Computed values

[r²SCAN+D4] RbLi2BiBr3Cl3 (P1, #1) (remark: doubtful: it includes the strain energy of another functional's geometry): energy of mixing from RbLi2BiCl6 and RbLi2BiBr6 in the R-3 structure = -1.345 meV/atom